| Crystal | Case | Theory | Remark | Result |
|---|---|---|---|---|
| free-standing (-111) slab of monoclinic (P21/c) Hf0.5Zr0.5O2 with 3 cation layers | clean slab, Hf planes alternating with Zr planes, in-plane lattice optimized, areas referred to the as-cut slab | r2SCAN+rVV10 | not checked against measurements | mean Bader charge of the cations in cation layer 1, counted inward from the surface and averaged over the two faces 2.63 e; mean Bader charge of the cations in cation layer 2, counted inward from the surface and averaged over the two faces 2.66 e |
| a free-standing (111) film of 5 cation layers cut from monoclinic (P21/c) ZrO2 | with 3 HCl taken up on each face per 49 Å² cell | r2SCAN+rVV10 | not checked against measurements | mean Bader charge of the cations in cation layer 1, counted inward from the surface and averaged over the two faces 2.64 e; mean Bader charge of the cations in cation layer 2, counted inward from the surface and averaged over the two faces 2.67 e; mean Bader charge of the cations in cation layer 3, counted inward from the surface and averaged over the two faces 2.67 e |
| slab model of the orthorhombic Pca21 HfO2 (101) surface (free-standing, 7 cation layers) | bulk P ∥ c, clean slab | r2SCAN+rVV10 | not checked against measurements; it may have no barrier to the lower form; only metastable | average Bader charge per cation in cation layer 1 from the P+ surface 2.57 e; average Bader charge per cation in cation layer 2 from the P+ surface 2.64 e; average Bader charge per cation in cation layer 3 from the P+ surface 2.66 e; average Bader charge per cation in cation layer 4 from the P+ surface 2.66 e; average Bader charge per cation in cation layer 5 from the P+ surface 2.67 e; average Bader charge per cation in cation layer 6 from the P+ surface 2.64 e |
| (100) slab in vacuum with 5 cation layers cleaved from bulk rock-salt GaN (space group Fm-3m) | adsorbate-free | r2SCAN+rVV10 | not checked against measurements | mean Bader charge of the cations in cation layer 1, counted inward from the surface and averaged over the two faces 1.67 e; mean Bader charge of the cations in cation layer 2, counted inward from the surface and averaged over the two faces 1.71 e; mean Bader charge of the cations in cation layer 3, counted inward from the surface and averaged over the two faces 1.74 e |